Hg2AsI (P3m1) by PBE+D3(BJ) → density of states N(E) averaged over approximately EF ± 0.2 eV 0.314 states/eV per atom, mean Fermi speed 6.434 10⁵ m/s
Ge7Si (Pmm2), (100)-plane biaxial strain: -1.5% by PBEsol → lattice parameter a 4.032 angstrom, b 7.877 angstrom, lattice constant c 5.559 angstrom, density 5.046 g cm⁻³, average nearest-neighbor distance ⟨dNN⟩ 2.411 angstrom, minimum first-shell coordination distance d_min of Si 2.385 angstrom
SnTiS2Se2 (P3m1) by r2SCAN+rVV10 → volume per atom 23 Å³/atom
Hf3ZrO8 (Cmmm) by HSE06 → calculated band gap 5.1 eV
AgCu2Al3 (P4/mmm) by PBEsol → density of states N(E) averaged over approximately EF ± 0.2 eV 0.342 states/eV per atom
Au2BiGaO4 (P-3m1) by PBEsol (remark: without LO-TO splitting) → top zone-centre optical mode 644 cm⁻¹
YBaCuRuO5 (P4mm), +1.6% biaxial strain in the (001) plane by PET-OMat-S (machine-learned potential) → strain energy Es 7.596 meV per atom, direction-averaged in-plane stress σip (positive for tension) 5.579 GPa
Cs2PbSnCl6 (P4/m) by PBEsol → volume per atom 34 Å³/atom
GeSb2Se2Te2, sheet by LDA (remark: without LO-TO splitting) → top zone-centre optical mode 200 cm⁻¹
GaAlO3 (Cm), +3% uniaxial strain parallel to [001] by PBEsol → CBM effective mass 0.31 m_e
Cu2Ga3Al3 (P-4m2), at 20 GPa by PET-OMat-S (machine-learned potential) → volume per atom 13 Å³/atom
SnSi4C5 (P3m1) by SevenNet-l3i5 (machine-learned potential) → Voigt–Reuss–Hill shear modulus 109.7 GPa, Hill-averaged Young's modulus 277.9 GPa, stiffness matrix element C11 368.3 GPa, stiffness matrix element C12 149.8 GPa, stiffness matrix element C13 87.35 GPa, stiffness matrix element C33 404.0 GPa
CuAu-ordered InGaSb2 (P-4m2) by PET-MAD-S 1.6 (machine-learned potential) → volume per atom 32 Å³/atom
Re2CoSi (F-43m) by PBE → density 14.23 g cm⁻³, average nearest-neighbor distance ⟨dNN⟩ 2.592 angstrom, lattice parameter a 5.985 angstrom, average distance from the Re site to its 8 nearest neighbors 2.592 angstrom
Al4PAs3 (Pmm2) by revPBE → calculated min. direct gap 1.536 eV
rhombohedral BiFeO3 (R3c), at 2 GPa by r2SCAN → lattice parameter a 5.553 angstrom, lattice constant c 13.71 angstrom, density 8.513 g cm⁻³, average nearest-neighbor distance ⟨dNN⟩ 2.014 angstrom, minimum first-shell coordination distance d_min of Bi 2.297 angstrom, longest center-to-vertex distance in the Bi coordination polyhedron 2.468 angstrom [experiment: BiFeO3 (rhombohedral R3c) at ambient pressure: density 8.33 g/cm³ (powder, X-ray density, XRD Rietveld); BiFeO3 (rhombohedral, R3c) at ambient pressure: a = 5.578, c = 13.862 Å (powder, XRD Rietveld)]